Task: estimate the LAK on r²SCAN geometries result for a Ga atom (bonded to 5 O; 3.73 Å from the defect) at an O vacancy (charge 0; the missing O was bonded to 1 Ga and 2 Zn; nearest metals Ga at 1.5 Å, Zn at 1.6 Å, Zn at 1.7 Å, Zn at 3.5 Å and Zn at 3.6 Å) in a-GaZnO (Ga:Zn = 1:1) (remark: such values missed their lab check; a learned potential made the glass).
Answer: ⁷¹Ga quadrupole coupling constant (C_Q) 23.1 MHz

Q: What does r²SCAN give for a Ga atom (bonded to 4 O; 3.31 Å from the defect) at an O vacancy (charge +2; the missing O was bonded to 3 Ga; nearest metals Ga at 1.6 Å, Ga at 2.3 Å, Ga at 3.0 Å, Ga at 3.2 Å and Ga at 3.3 Å) in amorphous In-Ga-Zn oxide (In:Ga:Zn = 1:4:1) (remark: such values missed their lab check; a learned potential made the glass; includes a lasting rearrangement of the glass)?
A: The ⁷¹Ga quadrupole coupling constant (C_Q) is 24.2 MHz and the EFG tensor asymmetry is 0.25.

Q: What does HSE06 on r²SCAN geometries give for a Ga atom (bonded to 4 O at 1.82 to 1.85 Å) in amorphous In-Ga-Zn oxide (In:Ga:Zn = 1:2:1) (defect-free, quenched sample 7) (remark: such values missed their lab check; a learned potential made the glass)?
A: The ⁷¹Ga quadrupole coupling constant (C_Q) is -12.3 MHz.

Q: What does LAK on r²SCAN geometries give for a Ga atom (bonded to 4 O; 2.92 Å from the defect) at interstitial H (charge -1; as H on metal; nearest metals Ga at 1.6 Å, Ga at 2.9 Å, In at 3.0 Å, Zn at 3.5 Å and Ga at 3.5 Å) in amorphous 3:2:1 indium-gallium-zinc oxide (remark: such values missed their lab check; a learned potential made the glass; usually not the lowest form at this charge; the sign means little, as η is near 1)?
A: The ⁷¹Ga quadrupole coupling constant (C_Q) is 15.8 MHz.

Task: estimate the r²SCAN result for a Ga atom (bonded to 4 O; 3.05 Å from the defect) at interstitial H (charge -1; as a hydroxyl; nearest metals Ga at 2.4 Å, In at 2.5 Å, In at 2.6 Å, Ga at 3.1 Å and In at 3.2 Å) in amorphous In-Ga oxide (In:Ga = 1:1) (remark: such values missed their lab check; a learned potential made the glass; metals trap two of the electrons, and in HSE06 such forms are almost never as stable as charge +1; includes a lasting rearrangement of the glass).
Answer: ⁷¹Ga quadrupole coupling constant (C_Q) 19.4 MHz and EFG tensor asymmetry 0.70

Q: What does LAK on r²SCAN geometries give for a Ga atom (bonded to 5 O; 3.92 Å from the defect) at interstitial H (charge -1; as a hydroxyl; nearest metals Ga at 2.5 Å, Ga at 2.6 Å, In at 2.7 Å, In at 3.2 Å and Ga at 3.2 Å) in a-InGaO (In:Ga = 1:2) (remark: such values missed their lab check; a learned potential made the glass; metals trap two of the electrons, and in HSE06 such forms are almost never as stable as charge +1)?
A: The ⁷¹Ga quadrupole coupling constant (C_Q) is -17.7 MHz.

Q: What does HSE06 on r²SCAN geometries give for a Ga atom (bonded to 5 O at 1.86 to 2.03 Å) in amorphous In-Ga oxide (In:Ga = 1:5) (defect-free, quenched sample 8) (remark: such values missed their lab check; a learned potential made the glass; the sign means little, as η is near 1)?
A: The ⁷¹Ga quadrupole coupling constant (C_Q) is 11.9 MHz.

Task: estimate the r²SCAN result for a Ga atom (bonded to 4 O; to 5 O without the defect; 2.30 Å from the defect) at an O vacancy (charge 0; the missing O was bonded to 1 In, 2 Ga and 1 Zn; nearest metals In at 1.6 Å, Ga at 1.7 Å, Ga at 2.3 Å, Zn at 2.8 Å and Ga at 3.4 Å) in amorphous 2:3:1 indium-gallium-zinc oxide (remark: such values missed their lab check; a learned potential made the glass).
Answer: ⁷¹Ga quadrupole coupling constant (C_Q) -16.9 MHz and EFG tensor asymmetry 0.71

Q: What does HSE06 on r²SCAN geometries give for a Ga atom (bonded to 4 O at 1.81 to 1.87 Å) (the 2nd highest in coupling of 3 such) in amorphous Ga-Zn oxide (Ga:Zn = 5:1) (defect-free, quenched sample 5) (remark: such values missed their lab check; a learned potential made the glass; the sign means little, as η is near 1)?
A: The ⁷¹Ga quadrupole coupling constant (C_Q) is -7.3 MHz.

Task: estimate the LAK on r²SCAN geometries result for a Ga atom (with a share of the trapped electrons; neighbours O at 1.91, 1.92 and 2.02 Å; nearest metal Zn at 2.54 Å; 1.55 Å from the defect) at an O vacancy with one H 2.7 Å away (charge -1; as H on metal; the missing O was bonded to 1 In, 1 Ga and 1 Zn; the metals nearest to the vacant site are Ga at 1.6 Å, Zn at 1.7 Å, In at 2.3 Å, Zn at 3.2 Å and Zn at 3.7 Å) in amorphous 5:1:6 indium-gallium-zinc oxide (remark: such values missed their lab check; a learned potential made the glass; it may ionize in a larger cell; metals trap two of the electrons, and in HSE06 such forms are almost never as stable as charge +1).
Answer: ⁷¹Ga quadrupole coupling constant (C_Q) -27.3 MHz and EFG tensor asymmetry 0.80

Q: What does r²SCAN give for a Ga atom (bonded to 4 O at 1.80 to 1.89 Å) in amorphous 4:1:1 indium-gallium-zinc oxide (defect-free, quenched sample 6) (remark: such values missed their lab check; a learned potential made the glass)?
A: The ⁷¹Ga quadrupole coupling constant (C_Q) is 21.9 MHz and the EFG tensor asymmetry is 0.67.

Task: estimate the HSE06 on r²SCAN geometries result for a Ga atom (bonded to 5 O; 3.32 Å from the defect) at an O vacancy holding one H (charge +1; as H on metal; the missing O was bonded to 2 Ga and 2 Zn; nearest metals Ga at 2.2 Å, Zn at 2.4 Å, Ga at 2.4 Å, Zn at 2.6 Å and Ga at 3.5 Å) in amorphous Ga-Zn oxide (Ga:Zn = 2:1) (remark: such values missed their lab check; a learned potential made the glass).
Answer: ⁷¹Ga quadrupole coupling constant (C_Q) -12.4 MHz

Q: What does LAK on r²SCAN geometries give for a Ga atom (bonded to 4 O; 3.08 Å from the defect) at interstitial H (charge +1; as a hydroxyl; nearest metals In at 2.7 Å, In at 2.8 Å, Zn at 2.9 Å, Zn at 2.9 Å and Ga at 3.1 Å) in amorphous In-Ga-Zn oxide (In:Ga:Zn = 1:1:2) (remark: such values missed their lab check; a learned potential made the glass)?
A: The ⁷¹Ga quadrupole coupling constant (C_Q) is -12.6 MHz.

Task: estimate the HSE06 on r²SCAN geometries result for a Ga atom (bonded to 5 O; 3.86 Å from the defect) at an O vacancy holding two H (charge 0; as two H on metals; the missing O was bonded to 3 Ga; nearest metals Ga at 1.8 Å, Ga at 1.9 Å, Ga at 2.0 Å, Ga at 2.8 Å and Ga at 3.2 Å) in amorphous Ga2O3 (remark: such values missed their lab check; a learned potential made the glass).
Answer: ⁷¹Ga quadrupole coupling constant (C_Q) -28.9 MHz

Task: estimate the LAK on r²SCAN geometries result for a Ga atom (bonded to 4 O; 3.78 Å from the defect) at interstitial H (charge +1; as a hydroxyl; nearest metals In at 2.7 Å, In at 2.8 Å, Zn at 2.8 Å, Zn at 2.8 Å and Ga at 3.1 Å) in amorphous 2:1:3 indium-gallium-zinc oxide (remark: such values missed their lab check; a learned potential made the glass; includes a lasting rearrangement of the glass).
Answer: ⁷¹Ga quadrupole coupling constant (C_Q) 19.1 MHz

Q: What does HSE06 on r²SCAN geometries give for a Ga atom (bonded to 4 O; 2.90 Å from the defect) at an O vacancy (charge +2; the missing O was bonded to 1 Ga and 2 Zn; nearest metals Zn at 2.3 Å, Zn at 2.6 Å, Ga at 2.9 Å, Zn at 3.1 Å and Zn at 3.1 Å) in amorphous Ga-Zn oxide (Ga:Zn = 1:2) (remark: such values missed their lab check; a learned potential made the glass)?
A: The ⁷¹Ga quadrupole coupling constant (C_Q) is 27.8 MHz.

Task: estimate the LAK on r²SCAN geometries result for a Ga atom (with a share of the trapped electrons; neighbours O at 1.86, 1.88 and 1.89 Å; nearest metal Zn at 2.59 Å; 1.56 Å from the defect) at an O vacancy with one H 2.4 Å away (charge -1; as H on metal; the missing O was bonded to 1 Ga and 2 Zn; the metals nearest to the vacant site are Zn at 1.5 Å, Ga at 1.6 Å, Zn at 1.6 Å, Zn at 3.5 Å and Ga at 3.6 Å) in underdense amorphous InGaZnO₄ of density 5.24 g/cm³ (remark: such values missed their lab check; a learned potential made the glass; metals trap two of the electrons, and in HSE06 such forms are almost never as stable as charge +1).
Answer: ⁷¹Ga quadrupole coupling constant (C_Q) -9.7 MHz and EFG tensor asymmetry 0.77

Q: What does HSE06 on r²SCAN geometries give for a Ga atom (bonded to 4 O at 1.80 to 1.87 Å) in amorphous 1:3:6 indium-gallium-zinc oxide (defect-free, quenched sample 6) (remark: such values missed their lab check; a learned potential made the glass)?
A: The ⁷¹Ga quadrupole coupling constant (C_Q) is 19.5 MHz.

Q: What does r²SCAN give for a Ga atom (bonded to 4 O; 3.14 Å from the defect) at interstitial H (charge -1; as a hydroxyl; nearest metals Ga at 2.4 Å, In at 2.5 Å, Ga at 2.7 Å, Zn at 2.7 Å and In at 2.7 Å) in amorphous In-Ga-Zn oxide (In:Ga:Zn = 2:1:1) (remark: such values missed their lab check; a learned potential made the glass; metals trap two of the electrons, and in HSE06 such forms are almost never as stable as charge +1; includes a lasting rearrangement of the glass)?
A: The ⁷¹Ga quadrupole coupling constant (C_Q) is -16.2 MHz and the EFG tensor asymmetry is 0.80.